Simulation summary

[PBEsol] TlAuCdS2 (P2/c) (remark: doubtful): mean distance from the Au site to its 2 nearest neighbours = 2.306 Å
[r²SCAN] AuNiO2 (gold nickel oxide) (C2/c): mean distance from the Au site to its 2 nearest neighbours = 2.033 Å
[r²SCAN] Nb2Au2SeS5 (Cm): mean distance from the Au site to its 2 nearest neighbours = 2.369 Å